Calculated properties

crystal  space group  case  functional  remark  result
wurtzite AlN  -  Sb replacing N, μ_tot(q = +1) = 1 μB, μ_tot(q = 0) = 0 μB  DD-r²SCAN  such values missed their lab check  spectral width of the emission at T = 0 K (e⁻ capture, initial q = +1) 0.53 eV
3C-SiC  F-43m  Cu on Si's site, net spin 2 μB at charge +1 and 3 μB at charge 0  HSE06  the spin is unsure; such values missed their lab check  spectral width of the emission at T = 0 K (e⁻ capture, initial q = +1) 0.30 eV
m-HfO2  -  defect pair of Sn replacing Hf and H at an interstitial site, M_tot = 0 μ_B at q = -1, M_tot = 1 μ_B at q = -2, metastable state at q = -1  r2SCAN  one charge is never the lowest (negative U); the pair isn't bound at some charges; the host also self-traps holes; such values missed their lab check  PL FWHM (0 K, hole capture, initial charge -2) 0.58 eV
sapphire (Al2O3)  -  Re replacing Al, μ_tot(q = -3) = 1 μB, μ_tot(q = -4) = 0 μB  HSE06  one charge is never the lowest (negative U); an unsure charge correction; such values missed their lab check  PL FWHM (0 K, hole capture, initial charge -4) 0.53 eV
cubic diamond (C)  -  substitutional S, μ_tot(q = +1) = 1 μB, μ_tot(q = 0) = 0 μB  HISS  such values missed their lab check  PL FWHM (0 K, hole capture, initial charge 0) 0.40 eV
monoclinic Ga2O3  -  Pb replacing Ga, Ga sublattice position coordinated by 6 O atoms, mean separation 2.00 Å, total spin magnetization 1 μB (charge state 0), 0 μB (charge state -1)  HISS  one charge is never the lowest (negative U); the host also self-traps holes; such values missed their lab check  PL FWHM (0 K, hole capture, initial charge -1) 0.55 eV